Calculated properties

formula	symmetry	theory	result
Fr3IrH6	Fm-3m	r²SCAN shifted to the HSE06 gap + spin-orbit coupling	threshold energy for direct absorption of 10 per micrometer 5.02 eV; 589 nm absorption coefficient due to k-conserving transitions 0.00 per μm; theoretical maximum power conversion efficiency of a 0.5 μm thick solar cell from direct absorption 0.1 %
cubic perovskite cesium strontium fluoride	-	r²SCAN shifted to the HSE06 gap	threshold energy for direct absorption of 10 per micrometer 9.41 eV; 589 nm absorption coefficient due to k-conserving transitions 0.00 per μm; theoretical maximum power conversion efficiency of a 0.5 μm thick solar cell from direct absorption 0.0 %
monoclinic AgSe₂O₅	No. 15	r²SCAN+rVV10 shifted to the HSE06 gap	threshold energy for direct absorption of 10 per micrometer 1.86 eV; theoretical maximum power conversion efficiency of a 0.5 μm thick solar cell from direct absorption 22.5 %
cubic IrCs₃H₆	No. 225	r²SCAN shifted to the HSE06 gap + spin-orbit coupling	threshold energy for direct absorption of 10 per micrometer 5.17 eV; 589 nm absorption coefficient due to k-conserving transitions 0.00 per μm; theoretical maximum power conversion efficiency of a 0.5 μm thick solar cell from direct absorption 0.0 %
cubic CaFeCmHfO₆	No. 216	r²SCAN+U shifted to the HSE06 gap	threshold energy for direct absorption of 10 per micrometer 5.08 eV; 589 nm absorption coefficient due to k-conserving transitions 0.00 per μm; theoretical maximum power conversion efficiency of a 0.5 μm thick solar cell from direct absorption 0.3 %
orthorhombic RhLi₃H₄	No. 63	r²SCAN shifted to the HSE06 gap	threshold energy for direct absorption of 10 per micrometer 1.20 eV; theoretical maximum power conversion efficiency of a 0.5 μm thick solar cell from direct absorption 28.4 %
monoclinic MoSrSiO₅	No. 15	r²SCAN+U shifted to the HSE06 gap	threshold energy for direct absorption of 10 per micrometer 1.30 eV; theoretical maximum power conversion efficiency of a 0.5 μm thick solar cell from direct absorption 30.1 %
cubic NiBa₂TeO₆	No. 225	r²SCAN+U shifted to the HSE06 gap	threshold energy for direct absorption of 10 per micrometer 4.52 eV; 589 nm absorption coefficient due to k-conserving transitions 0.00 per μm; theoretical maximum power conversion efficiency of a 0.5 μm thick solar cell from direct absorption 0.2 %